Calculated properties

Compound	Space group	System	Theory	Remark	Result
LaNiGa	C2/m	-	SevenNet-l3i5 (machine-learned potential)	-	bulk modulus B 66 GPa
Fe2PdPt	I-4m2, No. 119	-	RPA@PBEsol	doubtful: it includes the strain energy of another functional's geometry	mixing energy relative to FePt and FePd in the I41/amd structure -12.63 meV atom⁻¹
LiIBr2	P63/mmc, No. 194	-	SevenNet-l3i5 (machine-learned potential)	-	cell volume per atom 30.8 Å³ per atom
Sc3Al	I4/mmm, No. 139	-	DFT (PBEsol)	-	density of states within about 0.2 eV of the Fermi energy 1.329 states/eV per atom; average electron speed at the Fermi level 1.930 10⁵ m/s; isotropically averaged Drude plasma energy 3.026 eV; ab-plane unscreened plasma frequency 2.783 eV; c-axis Drude plasma frequency 3.460 eV; direction-averaged resistivity scaling figure of merit (ρ0λ) 14.39 10⁻¹⁶ Ω m²
ScPtBi	F-43m, No. 216	-	DFT (PBEsol)	-	Voigt–Reuss–Hill shear modulus 46.45 GPa; VRH Young's modulus 122.2 GPa; second-order elastic constant C11 164.8 GPa; second-order elastic constant C12 83.16 GPa; second-order elastic constant C44 50.64 GPa; Voigt-Reuss-Hill Poisson ratio ν_VRH 0.316
Ca6Se3TeS2	C2/m, No. 12	-	MACE-MPA-0 (machine-learned potential)	-	E_f -1.99 eV atom⁻¹
NH4At	Imm2, No. 44	-1% isotropic strain within the (001) plane	hybrid DFT (HSE06)	-	calculated energy band gap 3.91 eV
Y2Cu3Al	Cm	-	MACE-MPA-0 (machine-learned potential)	without LO-TO splitting	highest optical phonon frequency at Γ 268 cm^-1
GaAl6Sb7	R3m	-	DFT (PBEsol)	-	cell volume per atom 29.1 Å³ per atom
MoAgPt	I4mm, No. 107	-	DFT (r2SCAN)	-	cell volume per atom 15.9 Å³ per atom
Hf2AlC	R-3m, No. 166	-	hybrid DFT (HSE06)	-	lowest q = 0 optical phonon frequency ν_opt (minus sign if imaginary) 133.0 cm^-1
Fr2AgScBr2Cl4	I4/mmm	-	optB86b-vdW	-	cell volume per atom 30.1 Å³ per atom
RbPtO6Br	P312, No. 149	-	r2SCAN+D3(BJ)-ATM	doubtful	mh* (harmonic average over directions) 4.851 m_e
γ′-TiNi3	-	-	hybrid DFT (HSE06)	-	second-order elastic constant C44 128.7 GPa; Voigt-Reuss-Hill Poisson ratio ν_VRH 0.287; longitudinal wave speed cL in a polycrystal 6.555 km/s; polycrystalline transverse sound velocity 3.580 km/s; θD^el 529.2 K
AuGaSe2	I-42d, No. 122	at the lattice parameters of AgGaSe2	mTASK	doubtful: so small a gap may close between the k-points	calculated energy band gap 0.05 eV
NbSe	P-6m2, No. 187	-	OFR2	-	E_f -0.66 eV atom⁻¹